Calculated properties

Q: What does HSE06 give for PbHgSeTe (R3m)?
A: The calculated energy gap is 0.8 eV.